diamond cubic Si in Fd-3m, Sc on Si's site, charge 0, spin 1/2, about Cs symmetry, nucleus: Sc with 4 Si at 2.61 to 2.67 Å, part of the defect, 2.67 Å from the atom with the most spin / DD-PBE0 on HSE06 geometries (remark: transition-metal guests' couplings missed their lab check; sensitive to the k-mesh; rough, as it's sensitive to the k-mesh) / Fermi contact hyperfine coupling of ⁴⁵Sc 17.4 MHz / ⁴⁵Sc dipolar hyperfine coupling constant T (A_∥ = a_iso + 2T) 20.5 MHz